With DFT (r2SCAN), we obtain for orthorhombic SrIn2O4 in #62 ([001] axis strained uniaxially by +1.2%) a computed smallest direct gap of 2.627 eV. Experiment gives unstrained SrIn2O4 (tunnel structure, Pnma) a band gap of 3.6 eV.

With DFT-PBEsol, we obtain for rhombohedral AgRhSe2 in #166 a volume of 19 Å³ per atom.

With SCAN, we obtain for Sc2CSb in P63/mmc (remark: doubtful: it includes the strain energy of another functional's geometry) a formation energy of -0.9 eV per atom.

Calculations on rhombohedral Ag2Zn3 in #166 with hybrid DFT (HSE06) yield a density of states within about 0.2 eV of the Fermi level of 0.199 states/eV per atom.

Calculations on hexagonal Ta2GeC in #194 with WC yield a volume of 14 Å³ per atom.

Calculations on orthorhombic V2Ru2Pt3Au in #69 with SevenNet-l3i5 (machine-learned potential) yield a volume of 15 Å³ per atom.

With hybrid DFT (HSE06), we obtain for rhombohedral KCuCl2 in #166 (+2% equibiaxial strain in (0001), other strain components zero) a computed smallest direct gap of 5.019 eV.

Calculations on orthorhombic In4NSb3 in #25 with HSEsol yield a computed band gap of 0.0 eV.